Calculated properties

Compound	Symmetry	Case	experimental value	Method	Remark	Result
ZnAlPS	R3m	-	-	r2SCAN meta-GGA	-	directional harmonic mean hole mass ⟨1/m_h*⟩⁻¹ 0.389 m_e
TaCu	Cmcm	constrained to the TaIr lattice	-	BEEF-vdW	-	DOS within ~0.2 eV of E_F 1.241 states/eV per atom; average Fermi velocity 2.290 10⁵ m/s
Ni₃SnN	Pm-3m	-1.5% biaxial strain parallel to (111)	-	DFT (PBEsol)	-	lowest zone-centre optic mode frequency (negative when imaginary) -58.38 1/cm
Ba₄N₂HBr	R-3m	-1.5% biaxial strain parallel to (0001)	-	r2SCAN meta-GGA	-	strain perpendicular to the (0001) plane 1.043 %
GaAl2P3	Imm2	-1% uniaxial strain along [100]	-	GFN1-xTB (tight binding)	-	atomic volume 21.6 Å³ per atom
Ba₄ZrSnO₈	Cmmm	-	-	r2SCAN meta-GGA	-	CBM effective mass 0.54 m_e
LiSrN	P4₂/mmc	-	a = 3.924, c = 7.085 Å	r2SCAN meta-GGA	-	a-axis length 3.923 Å; cell parameter along the c axis 7.052 Å; theoretical density 3.322 g cm⁻³; average nearest-neighbour interatomic distance 2.187 Å
cubic cesium cadmium chloride	Pm-3m	-	-	SevenNet-0+D3(BJ) (machine-learned potential)	without LO-TO splitting	highest phonon wavenumber at q = 0 (without LO–TO splitting) 210 1/cm